Computed values

compound	method	result
CH3NCO(ads) on Ru(10-11)	rev-vdW-DF2	zero-point energy change on adsorption 0 eV; net Bader charge on the adsorbate -0.68 e; work function change on adsorption (one adsorbate per 0.93 nm²) -0.07 eV; highest harmonic wavenumber of the adsorbate 3045 cm-1
MoF3(ads) on Mo(111)	rev-vdW-DF2	zero-point energy change on adsorption 0.02 eV; net Bader charge on the adsorbate -1.28 e; work function change on adsorption (one adsorbate per 1.2 nm²) 0.68 eV; highest harmonic wavenumber of the adsorbate 463 cm-1